Calculated properties

| Crystal | Case | Functional | Remark | Result |
|---|---|---|---|---|
| the reaction Ru(dmpd)2* → Ru(CH3C(CH2)CC(CH2)CH3)(dmpd)* + H* on Ru(10-11) | dmpd: 2,4-dimethylpentadienyl | RPBE//rev-vdW-DF2 | this method puts whole depositions too far uphill; close to its periodic image, so may depend on the cell's size | reaction energy relative to isolated adsorbed species, without coadsorbate interactions -2.51 eV |
| Si2H6* → 2 SiH3* step on MoSi2(112) (tetragonal, Si-terminated) at an Cl precoverage of 4.8 atoms per nm² | A = 1.24 nm² | RPBE//rev-vdW-DF2 | not checked against measurements; the surface itself rearranges; the layer rearranges into a higher form than its reference, and a lower one may exist | reaction energy relative to isolated adsorbed species, without coadsorbate interactions 0.23 eV |
| (01-12) InF3 surface | ligand transfer F* + SiHCl(CH3)2 → H* + SiFCl(CH3)2, which hands H to a top In atom (originally bonded to 6 F), cell area 1.17 nm² | HSE06-D3(BJ)//r²SCAN+rVV10 | not checked against measurements; other bonds change too | ΔE_rxn (separated reactants → separated products) -0.19 eV; energy of reaction from the isolated reactants to the adsorbed products, without desorption -1.06 eV; desorption energy of the volatile product 0.87 eV |
| reaction Al(C2H5)(acac)* → Al(acac)* + C2H5* on Al/Cu-terminated η2-CuAl(001) (axes b < c < a) | acac: acetylacetonate | RPBE//rev-vdW-DF2 | this method puts whole depositions too far uphill | reaction energy relative to isolated adsorbed species, without coadsorbate interactions 0.63 eV |
| HF* + * → F* + H* on Al/Ru-terminated RuAl(110), with * a surface site | - | optB88-vdW//rev-vdW-DF2 | not checked against measurements | reaction energy relative to isolated adsorbed species, without coadsorbate interactions -1.30 eV |
| AlN(10-10) clean surface | reaction WF6 → WF5* + F* (dissociative adsorption), surface supercell of 0.93 nm² | rev-vdW-DF2//r²SCAN+rVV10 | not checked against measurements; other bonds change too | reaction energy from separated reactants to product -6.17 eV |
| Ge(111), with one F on each top Ge atom | etch step Cl2(g) → Cl (on a further Ge) + Cl (on a further Ge), with the surface's Ge-Ge and Ge-Ge parted, and Ge-F formed (the first reaction of Cl2 near the Ge-Ge back bond of (*Ge)GeF3; once the site has reacted with 2 F2), 1.25 nm² cell | RPBE//r²SCAN+rVV10 | not checked against measurements; a ligand bridges two atoms, which the equation doesn't show; an adsorbed atom starts beneath the surface | reaction energy relative to the separated reactants -0.40 eV |
| a-SiOₓ (x = 1.75, Si40O70 model) | reaction Si-O + HCl → Si-Cl + H-O of one molecule with one Si-O bond, single typical site: bond length 1.62 Å, Si under attack with 4 O neighbors, departing O with 2 Si neighbors and a bond angle of 127° | rev-vdW-DF2 on r²SCAN+rVV10 geometries | the same calculation in r2SCAN+rVV10 missed its lab check on reaction energies; the glass is a bond-switching model | reaction energy relative to the gas-phase molecule and the pristine glass (negative = exothermic) 1.18 eV |
| reaction Cu(acac)2* → Cu(CH3C(O)CHC(CH2)O)(acac)* + H* on Al/Cu-terminated θ-CuAl2(101) | acac: acetylacetonate | RPBE//rev-vdW-DF2 | this method puts whole depositions too far uphill | reaction energy relative to isolated adsorbed species, without coadsorbate interactions 0.52 eV |
| amorphous Si40O40N18C10H14 cell representing SiOCN with 11 at.% H | reaction Si-C + HBr → Si-Br + H-C of one molecule with one Si-C bond, one 2.03 Å Si–C bond chosen for a low transition state, attacked Si bonded to 1 O, 1 N and 2 C, leaving C bonded to 4 Si at 99°, 115° and 116° to the bond | rev-vdW-DF2 on r²SCAN+rVV10 geometries | the same calculation in r2SCAN+rVV10 missed its lab check on reaction energies; the glass is a bond-switching model | reaction energy relative to the gas-phase molecule and the pristine glass (negative = exothermic) 0.15 eV |
| the reaction SiHCl2* → SiHCl* + Cl* on Rh(100) | - | optB88-vdW//rev-vdW-DF2 | not checked against measurements | reaction energy relative to isolated adsorbed species, without coadsorbate interactions -0.80 eV |
| the reaction H2* + F* → HF* + H* on Al/Rh-terminated RhAl(110) precovered with 9.9 F per nm² | 1.01 nm² cell | RPBE//rev-vdW-DF2 | not checked against measurements; the surface itself rearranges; it may split as it lands; the layer rearranges into a lower form than its reference; the layer has a lower arrangement that the search missed; the search may have missed a lower arrangement of the layer; may include a further rebuilding of the surface | reaction energy relative to isolated adsorbed species, without coadsorbate interactions 0.03 eV |
| AlH(CH3)2* → AlH(CH3)* + CH3* on CO-precovered (6.6 nm⁻²) Al/Co-terminated CoAl(110) | A = 0.91 nm² | rev-vdW-DF2 | this method puts whole depositions too far uphill | reaction energy relative to isolated adsorbed species, without coadsorbate interactions -0.34 eV |
| amorphous Si3N4 functionalized with NH2 (4.3/nm²) and NH (4.3/nm²) | etch step (*N)2SiF2 + HF(g) + HF(g) → (*N)SiF3 + *NH + HF(g) (HF breaking the Si-N back bond, with a second HF as the proton's relay; once the site has reacted with 1 HF), Si center, neighbors before reaction F (1.59 Å), F (1.60 Å), N (1.71 Å) and N (1.73 Å), scission of the 1.71 Å bond, 1.16 nm² cell | rev-vdW-DF2//r²SCAN+rVV10 | not checked against measurements; its edge-sharing tetrahedra may be unusually reactive; one patch of a glass that a learned potential made; one site of one small amorphous model; the surface is metastable, as it has a lower form | ΔE (separated reactants → separated products) -0.92 eV; ΔE_rxn from isolated reactants to adsorbed products (before desorption) -1.35 eV |
| CaMgSi2O6 with an amorphous structure | reaction Mg-O + NH3 → Mg-NH2 + H-O of one molecule with one Mg-O bond, at one 2.1 Å bond picked for a low transition state, with the attacked Mg bonded to 5 O, and the leaving O to 1 Si, 2 Mg and 1 Ca at angles of 94°, 96° and 163° to the bond | PBE0-D3(BJ) on r²SCAN+rVV10 geometries | the same calculation in r2SCAN+rVV10 missed its lab check on reaction energies; a learned potential made the glass; other bonds change too; the search is unsure in glasses with a metal | reaction energy relative to the gas-phase molecule and the pristine glass (negative = exothermic) 0.35 eV |
| BPSG dielectric containing three boron and two phosphorus atoms per 14 silicon atoms (represented by Si28B6P4O75) | reaction Si-O + CH3OH → Si-OCH3 + H-O of one molecule with one Si-O bond, single typical site: bond length 1.61 Å, Si under attack with 4 O neighbors, departing O with 2 Si neighbors and a bond angle of 137° | rev-vdW-DF2 on r²SCAN+rVV10 geometries | the same calculation in r2SCAN+rVV10 missed its lab check on reaction energies; the glass is a bond-switching model | reaction energy relative to the gas-phase molecule and the pristine glass (negative = exothermic) 0.56 eV |
| the reaction Hf(CH3O)(MeCp)2(NH)* → Hf(CH3O)(MeCp)2N* + H* on Hf/N-terminated HfN(100) | - | rev-vdW-DF2 | this method puts whole depositions too far uphill | reaction energy relative to isolated adsorbed species, without coadsorbate interactions -0.13 eV |
| surface reaction cyclo[CH(SiH3)CHCHCHCH](ads) → Cp(ads) + SiH3(ads) on Si-terminated HfSi(210) (b < c < a setting) | - | r²SCAN+rVV10//rev-vdW-DF2 | not checked against measurements | reaction energy relative to isolated adsorbed species, without coadsorbate interactions -0.64 eV |
| HCHO(ads) → CH2(ads) + O(ads) on Mo(110) at a F precoverage of 10.7 nm⁻² | A = 1.12 nm² | RPBE//rev-vdW-DF2 | not checked against measurements; the layer rearranges into a higher form than its reference, and a lower one may exist; the layer has a lower arrangement that the search missed | reaction energy relative to isolated adsorbed species, without coadsorbate interactions -1.29 eV |
| a-SiO2 with 4.1 OH/nm² | etch step (*O)SiF3 + HCl(g) + H2O(g) → *OH + H2O(g) + SiClF3(g) (HCl breaking the last Si-O back bond, with H2O as the proton's relay; once the site has reacted with 2 HF), initial bond lengths at one Si site: Si–F 1.56, 1.57, 1.57 Å, Si–O 1.60 Å, cell area 1.45 nm² | ωB97M-V//r²SCAN+rVV10 with a CCSD(T) cluster correction | not checked against measurements; one patch of a glass that a learned potential made; one site of one small amorphous model; the surface is metastable, as it has a lower form | ΔE_rxn (separated reactants → separated products) 0.45 eV; energy of reaction from the isolated reactants to the adsorbed products, without desorption -0.23 eV; E_des of both gaseous products 0.68 eV |
| N(CH3)2 ligand loss, Al(N(CH3)2)2(C5H4Et)(ads) → Al(N(CH3)2)(C5H4Et)(ads) + N(CH3)2(ads), on the Al-terminated NiAl(100) surface | - | r²SCAN+rVV10//rev-vdW-DF2 | this method puts whole depositions too far uphill; an adsorbate's ring lies on the surface, and has nearly left its metal | reaction energy relative to isolated adsorbed species, without coadsorbate interactions -0.19 eV |
| elementary step SiH3N(CH3)2* → SiH2N(CH3)2* + H* on the Si termination of C54-TiSi2(111) at 8.8 nm⁻² Si precoverage | A = 1.36 nm² | RPBE//rev-vdW-DF2 | not checked against measurements | reaction energy relative to isolated adsorbed species, without coadsorbate interactions -0.63 eV |
| H2O* decomposition to OH* and H* on the (211) face of iridium carrying 1.6 acetylacetonate groups per square nanometer | 1.82 nm² cell, acac: acetylacetonate | r²SCAN+rVV10//rev-vdW-DF2 | not checked against measurements; the layer rearranges into a lower form than its reference; the layer has a lower arrangement that the search missed; the search may have missed a lower arrangement of the layer | reaction energy relative to isolated adsorbed species, without coadsorbate interactions -0.61 eV |
| As2Se3 with an amorphous structure | reaction Se-Se + HCl → Se-Cl + H-Se of one molecule with one Se-Se bond, one 2.36 Å site chosen for a low transition-state energy, attacked Se having 1 Se and 1 As nearest neighbours, leaving Se having 1 Se and 1 As, at an angle of 99° to the bond | r²SCAN+rVV10 | this method missed its lab check on reaction energies; a learned potential made the glass | reaction energy relative to the gas-phase molecule and the pristine glass (negative = exothermic) 0.52 eV |
| CH3N(CH3)CHCH(a) → CH3N(CH2)CHCH(a) + H(a) on CoSi2(110)-Co/Si | - | optB88-vdW//rev-vdW-DF2 | not checked against measurements | reaction energy relative to isolated adsorbed species, without coadsorbate interactions 0.23 eV |
| surface reaction SiH3CH3* → CH3* + SiH3* on CoSi(100) (Co/Si termination) precovered with 0.6 iPr-dad/nm² | 1.56 nm² cell, iPr-dad: 1,4-diisopropyl-1,4-diazabutadiene | RPBE//rev-vdW-DF2 | not checked against measurements; an adsorbed state may be short-lived; it may split as it lands | reaction energy relative to isolated adsorbed species, without coadsorbate interactions 0.08 eV |
| dissociation of adsorbed C2H6 into 2 adsorbed CH3 on the Si-terminated Mo5Si3(110) surface | - | RPBE//rev-vdW-DF2 | not checked against measurements | reaction energy relative to isolated adsorbed species, without coadsorbate interactions 0.22 eV |
| SiF4* scission to SiF3* + F* on Si-terminated IrSi (011) (axis convention b < a < c) precovered by 5.1 Cl nm⁻² | A = 1.57 nm² | rev-vdW-DF2 | not checked against measurements | reaction energy relative to isolated adsorbed species, without coadsorbate interactions 0.06 eV |
| clean InAs(001)-(2×4)β2 | reaction AsH2C(CH3)3(g) → AsHC(CH3)3* + H* (dissociative adsorption) at the two atoms of one dimer (bare As and bare As), topmost dimer, cell area 2.96 nm² | r²SCAN+rVV10 | not checked against measurements | reaction energy from separated reactants to product -0.36 eV; reaction energy at the most stable site found, from separated reactants to product -0.98 eV |
| SiCl3CH3(a) → CH3(a) + SiCl3(a) on the cobalt (0001) surface | - | r²SCAN+rVV10//rev-vdW-DF2 | not checked against measurements | reaction energy relative to isolated adsorbed species, without coadsorbate interactions -0.81 eV |
| the reaction Zr(MeCp)(CH3)* → Zr(CH3)* + (MeCp)* on Si-terminated ZrSi2(021) (axes c < a < b) | - | rev-vdW-DF2 | this method puts whole depositions too far uphill | reaction energy relative to isolated adsorbed species, without coadsorbate interactions 1.19 eV |
| decomposition of CH3CCH2* into CH3CCH* and H* over Ni/Si-terminated NiSi(010) (lattice constants ordered b < a < c) | - | rev-vdW-DF2 | not checked against measurements | reaction energy relative to isolated adsorbed species, without coadsorbate interactions -0.19 eV |